DFT results

transition-state theory on PBEsol predicts that a single Mg adatom on bare α-quartz SiO2(0001), closed by siloxane bridges (remark: the same calculation in r2SCAN+rVV10 missed its lab check on barriers; the prefactor is assumed, and may be tenfold off; only a scale, as the barrier is under 3 kT) has a site-to-site jump frequency per path along the easiest direction at 25 °C of 5.1e+12 s⁻¹, a site-to-site jump frequency per path along the easiest direction at 100 °C of 6.7e+12 s⁻¹, a site-to-site jump frequency per path along the easiest direction at 250 °C of 9.8e+12 s⁻¹ and a site-to-site jump frequency per path along the easiest direction at 400 °C of 1.3e+13 s⁻¹.
HSE06 on r2SCAN geometries gives a Zn atom (bonded to 4 O at 1.95 to 2.05 Å) in amorphous InGaZnO4 of low density (5.24 g/cm³) (defect-free, quenched sample 6) (remark: such values missed their lab check; a learned potential made the glass; the sign means little, as η is near 1) a ⁶⁷Zn NMR quadrupolar coupling parameter C_Q of 20.5 MHz.